{"formula": "L1₂ Al3Sc Σ3 (112)[1-10] symmetric tilt grain boundary with Co replacing Sc", "case": "0.61 solute atoms per nm²", "xc": "PBEsol", "remark": "not checked against measurements", "lowest segregation energy relative to the same kind of site in bulk Al3Sc (negative if bound) [eV]": -1.22}